First-principles data

r²SCAN run on BiAg6Au2 in #71, P = 6 GPa finished: density = 12.94 g/cm³, mean distance to the nearest neighbour = 2.819 Å, shortest distance from Bi to its first shell of neighbours = 2.980 Å, change in volume = -5.234 %
r²SCAN run on AlAuCo in #216 (remark: not the ground state) finished: density = 9.050 g/cm³, mean distance to the nearest neighbour = 2.564 Å, lattice constant a = 5.921 Å, mean distance from the Au site to its 8 nearest neighbours = 2.564 Å
PBEsol run on CdAu2SiS2Se2 in #42 finished: density = 6.834 g/cm³, mean distance to the nearest neighbour = 2.315 Å, lattice constant a = 7.940 Å, lattice constant b = 8.248 Å, mean distance from the Au site to its 4 nearest neighbours = 2.521 Å
PBEsol run on Ag3Mn3VS8 in R-3m finished: density = 5.183 g/cm³, mean distance to the nearest neighbour = 2.438 Å, lattice constant a = 6.790 Å, lattice constant c = 19.16 Å, mean distance from the S site to its first shell of neighbours = 2.513 Å
r²SCAN run on Ag2GeSiTe4 in C2 finished: density = 5.316 g/cm³, mean distance to the nearest neighbour = 2.652 Å
r²SCAN run on NbCdF6 in #225 finished: density = 3.573 g/cm³, mean distance to the nearest neighbour = 2.011 Å, lattice constant a = 8.404 Å, mean distance from the Cd site to its 6 nearest neighbours = 2.222 Å
r²SCAN run on rock-salt niobium nitride finished: density = 8.274 g/cm³, mean distance to the nearest neighbour = 2.206 Å, lattice constant a = 4.411 Å, mean distance from the Nb site to its 6 nearest neighbours = 2.206 Å; vs experiment: density = 8.43 g/cm³ (B1 (NaCl)), a = 4.42 Å (rock salt)
r²SCAN run on TlPtPO6 in P312 finished: density = 8.806 g/cm³, mean distance to the nearest neighbour = 1.812 Å, lattice constant a = 4.952 Å, lattice constant c = 4.674 Å, mean distance from the P site to its 6 nearest neighbours = 1.719 Å